Crystal	Symmetry	Functional	Result
NbOIBr2	C2	r2SCAN+rVV10 shifted to the HSE06 gap	computed E_onset − E_g 0.10 eV; direct-transition absorption onset at α = 10 × 10⁴ cm⁻¹ 2.52 eV; α_dir(589 nm) 1.5 per μm; η_max of an ideal 0.5 μm thick solar cell (direct transitions only) 19.9 %
Ag2MnPdCl6	R3	r2SCAN+U	manganese site moment 4.41 μ_B; palladium site moment -1.19 μ_B